DFT results

In₆Ga₂Se₃S₅, 2D sheet by hybrid DFT (HSE06) => calculated band gap 2.84 eV
(11-20)-oriented PdNiBi₂ surface in P-3m1, 6.4 Å thin film by DFT-PBEsol => calculated band gap 0.00 eV
InGaSSe in P-3m1, 2D sheet, layer number N = 1 by PBE+D3(BJ) => calculated band gap 1.36 eV
zircon ThGeO₄ by r²SCAN+D3(BJ) => calculated band gap 4.73 eV
(100)-oriented InGa₂Sb₃ surface in Imm2, 4.4 Å thin film by DFT-PBE => calculated band gap 1.05 eV
(110)-oriented bcc Nb surface, 14.0 Å thin film by WC => calculated band gap 0.00 eV [measured: bulk Nb (Im-3m): band gap 0 eV (a metal, no gap)]
(010)-oriented InAl₂As₃ surface in Imm2, 18.7 Å thin film by HSEsol => calculated band gap 1.46 eV
In3AlP2As2 in Pm by PBE0@PBE => calculated band gap 1.76 eV